According to r²SCAN+SOC, the (110) PtAuGa2 surface in Pmc2_1, #26 (9.3-Å-thick slab) has a density of electronic states g(E) within roughly 0.2 eV on either side of the Fermi level of 0.279 states/eV per atom.